Computed values

| Crystal | Symmetry | Functional | Remark | ΔE_f [eV per atom] |
|---|---|---|---|---|
| SnW2O8 | P-3m1, No. 164 | vdW-DF | doubtful: it includes the strain energy of another functional's geometry | -2.17 |
| PdSe | R-3m | HSE06 | doubtful: it includes the strain energy of another functional's geometry | -0.26 |
| TaNb5C3Te6 | Cm, No. 8 | optB86b-vdW | doubtful: it includes the strain energy of another functional's geometry | -0.56 |
| Hf2ZrS4Se2 | P-3m1, No. 164 | SevenNet-0+D3(BJ) (machine-learned potential) | - | -1.57 |
| Ni4SnSi3 | Cmm2 | WC | doubtful: it includes the strain energy of another functional's geometry | -0.30 |
| Ta3MoSe6Te2 | Pmm2, No. 25 | r2SCAN+rVV10 | doubtful: it includes the strain energy of another functional's geometry | -0.72 |
| Zr3Se2Te4 | P-3m1 | HSE06+D3(BJ) | - | -1.21 |
| HfWCSi | R3m | SOGGA11 | - | -0.46 |
| La2Ir3CuAl4 | P-4m2, No. 115 | GGA-PBEsol | - | -0.69 |
| BeCd5O6 | P3m1 | SevenNet-l3i5 (machine-learned potential) | - | -1.12 |
| IrSn2 | Fm-3m | LAK | - | -0.27 |
| K2CdCl4 | C2/m, No. 12 | r²SCAN | - | -1.86 |